Within r2SCAN meta-GGA, Ir₃Si₄ in Pnma, no. 62 is found to have a mean Bader atomic volume of iridium of 21.1 Å³ and a mean Bader atomic volume of silicon of 9.5 Å³.